gas-phase dissociative electron attachment e⁻ + Ru(EtCp)Me(CO)2 → RuMe(CO)2⁻ + EtCp | ωB97M-V//ωB97X-D3(BJ) (remark: not checked against measurements) | thermochemical threshold energy at 0 K 2.46 eV
gas-phase dissociative electron attachment e⁻ + HCOOMe → O2CH⁻ + CH3, parent molecule: methyl formate | CCSD(T)//ωB97X-D3(BJ) (remark: not checked against measurements) | thermochemical threshold energy at 0 K 0.32 eV
loss of H⁻ from AsH2(OH) on gas-phase electron attachment to leave neutral AsH(OH) | CCSD(T)//ωB97X-D3(BJ) (remark: not checked against measurements) | thermochemical threshold energy at 0 K 2.21 eV
gas-phase ion-pair formation e⁻ + SiH2(OMe2) → SiH2⁻ + Me2O⁺ + e⁻ | ωB97M-V//ωB97X-D3(BJ) (remark: not checked against measurements) | thermochemical threshold energy at 0 K 9.59 eV
electron-induced dipolar dissociation of gaseous MnO(OH) into MnO⁺ and OH⁻ | r2SCAN-D4//ωB97X-D3(BJ) (remark: not checked against measurements) | thermochemical threshold energy at 0 K 10.78 eV
CHCl⁺ formation from gas-phase CHClBr (e⁻ + CHClBr → CHCl⁺ + Br + 2e⁻) | ωB97M-V//ωB97X-D3(BJ) (remark: not checked against measurements) | thermochemical threshold energy at 0 K 12.00 eV
gas-phase ion-pair formation e⁻ + Hf(SMe)4 → Hf(SMe)3⁺ (rearranged) + SMe⁻ + e⁻ | r2SCAN-D4//ωB97X-D3(BJ) (remark: not checked against measurements) | thermochemical threshold energy at 0 K 8.36 eV
gas-phase dissociative electron attachment e⁻ + MoCp2(NH2)2 → MoCp2(NH2) + NH2⁻ | B2GP-PLYP-D3(BJ)//ωB97X-D3(BJ) (remark: not checked against measurements) | thermochemical threshold energy at 0 K 1.51 eV
gas-phase dissociative ionization e⁻ + AlCl2(dmae) → AlCl2 + dmae⁺ (rearranged) + 2 e⁻, dmae: 2-dimethylaminoethoxo | r2SCAN-D4//ωB97X-D3(BJ) (remark: not checked against measurements) | thermochemical threshold energy at 0 K 10.89 eV
gas-phase dissociative ionization e⁻ + Si(OH)(OEt) → Si(OH)⁺ + OEt + 2 e⁻ | PBE0-D3(BJ)//ωB97X-D3(BJ) (remark: not checked against measurements; a structure keeps a stray imaginary mode) | thermochemical threshold energy at 0 K 11.31 eV
gas-phase ion-pair formation e⁻ + Si(nPr)(OMe) → Si(OMe)⁺ + nPr⁻ + e⁻ | PBE0-D3(BJ)//ωB97X-D3(BJ) (remark: not checked against measurements) | thermochemical threshold energy at 0 K 9.39 eV
the gas-phase dissociative electron attachment e⁻ + BrF4 → BrF3 + F⁻ | CCSD(T)//ωB97X-D3(BJ) (remark: not checked against measurements) | thermochemical threshold energy at 0 K -2.35 eV
electron-induced loss of a singly charged chlorine cation from gas-phase SnCl4(PH3) leaving neutral SnCl3(PH3) and 2 free electrons | PBE0-D3(BJ)//ωB97X-D3(BJ) (remark: not checked against measurements) | thermochemical threshold energy at 0 K 16.34 eV
the gas-phase dissociative electron attachment e⁻ + SiF2Br → SiFBr + F⁻ | PBE0-D3(BJ)//ωB97X-D3(BJ) (remark: not checked against measurements) | thermochemical threshold energy at 0 K 1.38 eV
gas-phase ion-pair formation e⁻ + InBr3(OMe2) → InBr3⁻ + Me2O⁺ + e⁻ | B2GP-PLYP-D3(BJ)//ωB97X-D3(BJ) (remark: not checked against measurements) | thermochemical threshold energy at 0 K 8.41 eV
gas-phase dissociative electron attachment e⁻ + AlMe2(NMe3) → AlMe(NMe3) + CH3⁻ | PBE0-D3(BJ)//ωB97X-D3(BJ) (remark: not checked against measurements) | thermochemical threshold energy at 0 K 2.46 eV
gas-phase dissociative ionization e⁻ + SiF4(py) → SiF3(py) + F⁺ + 2 e⁻, py: pyridine | ωB97M-V//ωB97X-D3(BJ) (remark: not checked against measurements) | thermochemical threshold energy at 0 K 23.10 eV
gas-phase dissociative electron attachment e⁻ + MgCl(NHtBu) → Mg(NHtBu)⁻ + Cl | ωB97M-V//ωB97X-D3(BJ) (remark: not checked against measurements) | thermochemical threshold energy at 0 K 3.83 eV
the gas-phase dissociative electron attachment e⁻ + MoEtCl4 → MoEtCl3 + Cl⁻ | ωB97M-V//ωB97X-D3(BJ) (remark: not checked against measurements) | thermochemical threshold energy at 0 K -1.53 eV
gas-phase dissociative ionization e⁻ + Ru(C2Me2)(CO)3 → Ru(C2Me2)(CO)2⁺ (rearranged) + CO + 2 e⁻, C2Me2: 2-butyne | PBE0-D3(BJ)//ωB97X-D3(BJ) (remark: not checked against measurements) | thermochemical threshold energy at 0 K 8.83 eV
gas-phase ion-pair formation e⁻ + TiCl(OMe)2 → Ti(OMe)2⁺ + Cl⁻ + e⁻ | B2GP-PLYP-D3(BJ)//ωB97X-D3(BJ) (remark: not checked against measurements) | thermochemical threshold energy at 0 K 7.73 eV
gas-phase dissociative electron attachment e⁻ + GeMeBr2 → GeBr2⁻ + CH3 | CCSD(T)//ωB97X-D3(BJ) (remark: not checked against measurements) | thermochemical threshold energy at 0 K -0.34 eV
gas-phase dissociative ionization e⁻ + SiMe2(iPr) → SiMe(iPr) + CH3⁺ + 2 e⁻ | CCSD(T)//ωB97X-D3(BJ) (remark: not checked against measurements) | thermochemical threshold energy at 0 K 12.48 eV
the gas-phase ion-pair formation e⁻ + Hf(NMe2)2(NEtMe) → Hf(NMe2)2⁻ + NEtMe⁺ (rearranged) + e⁻ | r2SCAN-D4//ωB97X-D3(BJ) (remark: not checked against measurements) | thermochemical threshold energy at 0 K 9.01 eV
gas-phase ion-pair formation e⁻ + SiMe3(CF3) → SiMe2(CF3)⁺ + CH3⁻ + e⁻ | ωB97M-V//ωB97X-D3(BJ) (remark: not checked against measurements) | thermochemical threshold energy at 0 K 11.16 eV
gas-phase dissociative ionization e⁻ + SiCl2(OMe) → SiCl2 + OCH3⁺ (rearranged) + 2 e⁻ | r2SCAN-D4//ωB97X-D3(BJ) (remark: not checked against measurements) | thermochemical threshold energy at 0 K 10.55 eV
gas-phase dissociative electron attachment e⁻ + AlCl2(NMe3) → AlCl(NMe3) + Cl⁻ | r2SCAN-D4//ωB97X-D3(BJ) (remark: not checked against measurements) | thermochemical threshold energy at 0 K 0.51 eV
CF3CH2⁻ formation from gaseous CF3CH2CHF2 by electron-induced dipolar dissociation with loss of CHF2⁺, parent molecule: 1,1,1,3,3-pentafluoropropane | ωB97M-V//ωB97X-D3(BJ) (remark: not checked against measurements) | thermochemical threshold energy at 0 K 11.18 eV
electron-attachment-induced CF3 loss from gas-phase CF3CF2CH3 giving CH3CF2⁻, parent molecule: 1,1,1,2,2-pentafluoropropane | CCSD(T)//ωB97X-D3(BJ) (remark: not checked against measurements) | thermochemical threshold energy at 0 K 3.43 eV
gas-phase dissociative electron attachment e⁻ + tBuOH → (CH3)2COH + CH3⁻, parent molecule: tert-butanol | CCSD(T)//ωB97X-D3(BJ) (remark: not checked against measurements) | thermochemical threshold energy at 0 K 3.60 eV
the gas-phase dissociative electron attachment e⁻ + SiH3(SH) → SiH2(SH)⁻ + H | CCSD(T)//ωB97X-D3(BJ) (remark: not checked against measurements) | thermochemical threshold energy at 0 K 2.09 eV
gas-phase reaction e + ZrCl3(OSiH3) → SiH3O⁺ + ZrCl3⁻ + e (ion-pair formation, rearranged cation) | PBE0-D3(BJ)//ωB97X-D3(BJ) (remark: not checked against measurements; a ground state's spin is unsure) | thermochemical threshold energy at 0 K 10.54 eV